Computed values

Ag4Au4Ge in I4/mmm
functional: MS-B86bl
volume: 17 A^3/atom

ordered Zr$_{2}$In$_{0.5}$Al$_{0.5}$ in P$\bar{6}$m2, No. 187
functional: r2SCAN meta-GGA
ρ × λ parallel to the c axis: 8.436 10⁻¹⁶ Ω m²

Hf2TiMnAl3 in P6mm, -1% uniaxial strain along [11-20]
functional: MACE-MPA-0 (machine-learned potential)
minimum optical phonon frequency ω$_{min}$ at the Γ point (imaginary modes negative): 95.22 cm^-1

Ti$_{2}$PtPd in P4/mmm, No. 123
functional: MACE-MPA-0 (machine-learned potential)
volume: 16 A^3/atom

HfNi4Au in F-43m
functional: DFT (PBEsol)
volume: 13 A^3/atom

Ti$_{2}$MoAu in Fm$\bar{3}$m, No. 225
functional: MACE-MPA-0 (machine-learned potential)
heat of formation: -0.3 eV atom⁻¹

cubic barium fluoride in Fm$\bar{3}$m, No. 225
functional: PET-OMAD-S (machine-learned potential)
κ$_{l}$,avg (300 K): 5.609 W/m-K
average κ$_{L}$ at 300 K (isotopically pure): 5.620 W/m-K
observed: thermal conductivity 11.7 W/(m K)

CdGa$_{2}$O$_{4}$ (cadmium gallate) in P$\bar{4}$2m, No. 111
functional: DFT (PBEsol)
minimum optical phonon frequency ω$_{min}$ at the Γ point (imaginary modes negative): 84.63 cm^-1